Within rVV10+SOC, the Co-Ga compound Co3Ga (space group Pm-3m, No. 221) is found to have a magnetization M of 0.97 μ_B/atom.